First-principles data

When Cu on Ga's site at the Ga core of the perfect 60° dislocation in GaAs (space group F-43m) (Burgers vector 1/2⟨110⟩, line along ⟨110⟩, glide plane (111), core structure: glide set, with a 5/7 ring and a single period, one defect per 16.0 Å of line) is calculated with r2SCAN (remark: not checked against measurements), the transition level above the bulk valence band (0/-2, at the core) is 0.46 eV, the transition level above the bulk valence band (+1/0, in the bulk) is 0.01 eV, the transition level above the bulk valence band (0/-1, in the bulk) is 0.12 eV and the transition level above the bulk valence band (-1/-2, in the bulk) is 0.40 eV. We ran r2SCAN on iridium replacing silicon at the Shockley partial of 30° character in elemental silicon (space group No. 227) (Burgers vector 1/6⟨112⟩, line along ⟨110⟩, glide plane (111), core structure: glide set, with its core atoms paired along the line, one defect per 15.4 Å of line) (remark: not checked against measurements) and found that its transition level above the bulk valence band (0/-1, at the core) is 0.23 eV, its transition level above the bulk valence band (+1/0, in the bulk) is 0.45 eV and its transition level above the bulk valence band (0/-1, in the bulk) is 0.76 eV.